Al3GaSc12 in P4/mmm, neutral Sc-site vacancy (site 3 of 5), 32-atom cell, from the pure elements / r²SCAN+SOC (remark: doubtful: it includes the strain energy of another functional's geometry) / ΔEf 1.50 eV
MoBaO3 in P63/mmc, neutral Ba-site vacancy (site 1 of 2), 40-atom cell, from the pure elements / DFT-HSE06 (remark: doubtful: it includes the strain energy of another functional's geometry) / ΔEf 4.52 eV